First-principles data

Crystal  Symmetry  Case  Theory  Remark  Maximum PF/τ at 300 K [×10¹⁰ W/(m K² s)]  Maximum PF/τ at 600 K [×10¹⁰ W/(m K² s)]  Maximum PF/τ at 900 K [×10¹⁰ W/(m K² s)]
strontium magnesium antimonide Sr₂MgSb₂  Cmc2₁, orthorhombic  conduction electrons  HSE06 + spin-orbit coupling  -  3.5  12  22
silver mercury tin sulfide Ag₂HgSnS₄  I4̄2m, tetragonal  conduction electrons  r2SCAN + spin-orbit coupling  The undoped crystal's own electrons and holes change the coefficient by 10 μV/K or more up to 10¹⁸ per cm³ at 600 K and up to 10¹⁹ at 900 K, and the second set's often at heavier doping and lower temperature too. Those values hang on the gap, and on giving electrons and holes the same relaxation time. r2SCAN usually makes a gap too narrow. HSE06 gives these bands a gap of 0.96 eV  1.0  3.0  5.8